Computed values

a-SiO$_2$ with an OH site density of 4.1 sites/nm², reaction O-H* + Ru(dmbd)(CO)3 → O-Ru(CO)3(dmbd·H)* (Ru(dmbd)(CO)3 = tricarbonyl(2,3-dimethylbutadiene)ruthenium) at a full inhibitor layer of (dimethylamino)trimethylsilane (bound by SiMe3(NMe2) + H* → SiC3H9* + C2H7N; 2.8 per nm²), less one molecule per cell,, 1.45 nm² cell, gas at 10 Pa by transition-state theory on r2SCAN+rVV10 (remark: not checked against measurements; one patch of a glass that a learned potential made; the product can fall back, so it assumes a further step that takes 1 s; the slab has a lower form; with estimated vibrations) => log10 of net reaction events per site per second at 150 °C, disregarding competing reactions -22.5, log10 of net reaction events per site per second at 250 °C, disregarding competing reactions -20.3, log10 of net reaction events per site per second at 350 °C, disregarding competing reactions -19.7
bare Ru(0001), reaction SiH(NMe2)3 → Si(NMe2)3* + H* (SiH(NMe2)3 = tris(dimethylamino)silane) at a full inhibitor layer of (dimethylamino)trimethylsilane (bound by SiMe3(NMe2) → SiC5H14N* + ½ H2; 1.9 per nm²), less one molecule per cell,, 1.57 nm² cell, gas at 10 Pa by transition-state theory on rev-vdW-DF2//r2SCAN+rVV10 (remark: not checked against measurements; assumes that the H is carried off; with estimated vibrations) => log10 of net reaction events per site per second at 150 °C, disregarding competing reactions 4.3, log10 of net reaction events per site per second at 250 °C, disregarding competing reactions 4.3, log10 of net reaction events per site per second at 350 °C, disregarding competing reactions 4.2
a-Al$_2$O$_3$ with an OH site density of 7.2 sites/nm², reaction [C5H7O2]* + Mo(CO)6 → [C5H7O2]Mo(CO)5* + CO at a full inhibitor layer of acetylacetone (enol) (bound by Hacac + OH* → C5H7O2* + H2O; 3.6 per nm²), less one molecule per cell,, 1.11 nm² cell, gas at 10 Pa by transition-state theory on r2SCAN+rVV10 (remark: not checked against measurements; one patch of a glass that a learned potential made; the slab has a lower form; with estimated vibrations) => log10 of net reaction events per site per second at 150 °C, disregarding competing reactions -9.4, log10 of net reaction events per site per second at 250 °C, disregarding competing reactions -7.5, log10 of net reaction events per site per second at 350 °C, disregarding competing reactions -6.1
amorphous Si3N4 with 4.3 NH2 and 4.3 NH per nm², reaction N-H* + WCl5 → N-WCl4* + HCl, 1.16 nm² cell, gas at 10 Pa by transition-state theory on rev-vdW-DF2//r2SCAN+rVV10 (remark: this method missed its lab check on sticking probabilities; includes a surface proton's move; its edge-sharing tetrahedra may be unusually reactive; one patch of a glass that a learned potential made; other bonds change too; the slab has a lower form) => log10 of net reaction events per site per second at 150 °C, disregarding competing reactions 3.9, log10 of net reaction events per site per second at 250 °C, disregarding competing reactions 4.1, log10 of net reaction events per site per second at 350 °C, disregarding competing reactions 4.0, log10 of net reaction events per site per second at 450 °C, disregarding competing reactions 4.0
a-HfO$_2$ with an OH site density of 6.7 sites/nm², reaction O-H* + Ru(cymene)(chd) → O-Ru(cymene)(chd·H)* (Ru(cymene)(chd) = (1,3-cyclohexadiene)(p-cymene)ruthenium), 1.19 nm² cell, gas at 10 Pa by transition-state theory on HSE06-D3(BJ)//r2SCAN+rVV10 (remark: r2SCAN+rVV10 missed its lab check on sticking probabilities; a lower path may exist; one patch of a glass that a learned potential made; the product can fall back, so it assumes a further step that takes 1 s) => log10 of net reaction events per site per second at 150 °C, disregarding competing reactions -10.3, log10 of net reaction events per site per second at 250 °C, disregarding competing reactions -8.6, log10 of net reaction events per site per second at 350 °C, disregarding competing reactions -8.6, log10 of net reaction events per site per second at 450 °C, disregarding competing reactions -9.6
W (110), bare, reaction HfCp(NMe2)3 → C11H22HfN3* + H* (by C-H scission; HfCp(NMe2)3 = (cyclopentadienyl)tris(dimethylamido)hafnium) at a full inhibitor layer of HCOOH (bound by HCOOH → CHO2* + ½ H2; 7.4 per nm²), less one molecule per cell,, 1.48 nm² cell, gas at 10 Pa by transition-state theory on rev-vdW-DF2//r2SCAN+rVV10 (remark: not checked against measurements; a product has no bond to the surface, and might desorb; assumes that the H is carried off; with estimated vibrations) => log10 of net reaction events per site per second at 150 °C, disregarding competing reactions -8.0, log10 of net reaction events per site per second at 250 °C, disregarding competing reactions -7.8, log10 of net reaction events per site per second at 350 °C, disregarding competing reactions -7.7
bare Mo(110), reaction Hf(NO3)4 → HfN4O12* (scission of its N-O bond), 1.12 nm² cell, gas at 10 Pa by transition-state theory on rev-vdW-DF2//r2SCAN+rVV10 (remark: this method missed its lab check on sticking probabilities; a lower, reacted state exists; an upper limit; no saddle was found; other bonds change too) => log10 of net reaction events per site per second at 150 °C, disregarding competing reactions 4.1, log10 of net reaction events per site per second at 250 °C, disregarding competing reactions 4.0, log10 of net reaction events per site per second at 350 °C, disregarding competing reactions 4.0, log10 of net reaction events per site per second at 450 °C, disregarding competing reactions 4.0
Cu (111), bare, reaction Hf(NMe2)4 → C8H23HfN4* + H* (by C-H scission; Hf(NMe2)4 = tetrakis(dimethylamido)hafnium) at a full inhibitor layer of HCOOH (bound by HCOOH → CHO2* + ½ H2; 6.7 per nm²), 1.48 nm² cell, gas at 10 Pa by transition-state theory on r2SCAN+rVV10 (remark: not checked against measurements; an unconfirmed saddle; assumes that the H is carried off; the inhibitors move aside, over an unknown barrier; with estimated vibrations) => log10 of net reaction events per site per second at 150 °C, disregarding competing reactions -0.6, log10 of net reaction events per site per second at 250 °C, disregarding competing reactions -1.5, log10 of net reaction events per site per second at 350 °C, disregarding competing reactions -2.1